Calculated properties

PdIn₁₀S₁₀ in #55 by HSE06 hybrid DFT => calculated least direct gap 0.32 eV, calculated band gap with spin-orbit coupling 0.32 eV, calculated least direct gap with spin-orbit coupling 0.32 eV
CrCo₃As₄ in #6 by r2SCAN meta-GGA => resistivity times mean free path along worst axis 94.3 ×10⁻¹⁶ Ω m²